Within r2SCAN+D4, an isolated sheet of InSb₂Se (remark: doubtful) is found to have a work function of 5.5 eV.